Computed values

When Ti3Co2PdSi3 (Cm, no. 8) is calculated with GAM, the density of states within about 0.2 eV of the Fermi level is 0.721 states/eV per atom.
When Sc3CAs (Cmcm, no. 63) is calculated with r2SCAN, the density of states within about 0.2 eV of the Fermi level is 0.703 states/eV per atom.
We ran rVV10 on CuMoO4 (C2/c, no. 15) and found that its density of states within about 0.4 eV of the Fermi level is 0.379 states/eV per atom, its spin polarisation near the Fermi level is -32.87 %, its shear modulus (Hill average) is 21.64 GPa, its Young's modulus (Hill average) is 58.41 GPa, its largest spin moment on one atom is 0.556 μB and its Poisson's ratio (Hill average) is 0.350.
When Ti2VMo2 (R-3m) (at 2 GPa) is calculated with LDA, the calculated band gap is 0.0 eV.
We ran r2SCAN on ScLiHfSe4 (Imma) and found that its hole mass (harmonic mean over directions) is 0.395 m_e.
When Nb6MoPd (Cmmm, no. 65) is calculated with r2SCAN, the density of states within about 0.4 eV of the Fermi level is 0.787 states/eV per atom and the energy relative to the I4/mmm order is -31.04 meV/atom.
We ran MACE-MPA-0 (machine-learned potential) on Zr2MnNi2 (Immm, no. 71) and found that its volume is 16 Å³/atom.
We ran HSE06+BSE on Cd3PbS3Se (Amm2) and found that its median energy of the optical transitions is 4.709 eV.
When W5Cu (C2/m, no. 12) is calculated with HSE06, the calculated band gap is 0.0 eV.
We ran HSE06+D3 on CH3N3O2S (P-1, no. 2) (+3% strain along the [001] axis, no transverse cell relaxation) and found that its mean electron effective mass is 5.49 m_e.
We ran PET-MAD-S 1.6 (machine-learned potential) on Sn2Zn2SeTe3 (Cm) and found that its lowest optical phonon at the zone centre (negative if imaginary) is -65.26 cm⁻¹.
When TbTe (Fm-3m, no. 225) (-2% isotropic strain within the (110) plane) is calculated with PBEsol, the density is 8.390 g/cm³, the mean distance to the nearest neighbour is 3.012 Å, the shortest distance from Te to its first shell of neighbours is 3.012 Å and the longest distance from Te to its first shell of neighbours is 3.069 Å.